Task: estimate the PET-OMat-S (machine-learned potential) result for Ti₆VC₂N₅ (R3m) (remark: without LO-TO splitting).
Answer: highest zone-center phonon frequency 690 cm⁻¹